Fe (No. 225), (110) plane strained biaxially by +4.5% by MACE-MPA-0 (machine-learned potential) => strain energy per atom 6.296 meV per atom, avg. in-plane stress (+ = tension) 1.253 GPa
ordered Zr0.5Ti0.5O2 (No. 51), +0.75% [010] uniaxial strain by PET-MAD-S 1.6+D3(BJ) (machine-learned potential) => volume per atom 13 A^3/atom
PbTiSe3, sheet by LDA (remark: doubtful) => work function φ 5.7 eV
Al4Te2SeS (No. 156) by r²SCAN+D3(BJ)-ATM+SOC => volume per atom 27 A^3/atom
SbSeI (No. 62), uniaxial ε_[100] = +1%, ε⊥ = 0 by r²SCAN+D3(BJ) (remark: doubtful: it includes the strain energy of another functional's geometry) => strain energy per atom -1.839 meV per atom
MgSnN2 (No. 160), in the MgGeN2 lattice by LDA (remark: doubtful; without LO-TO splitting) => highest Γ-point phonon frequency 783 cm-1
Ta3Nb4Ru7 (No. 99), (001) plane strained biaxially by +1.5% by PET-OMat-S (machine-learned potential) => volume per atom 16 A^3/atom
La2NiSnO6 (No. 14), (001) plane strained biaxially by +0.5% by GGA-PBE => net magnetic moment μ 0.2 μB per atom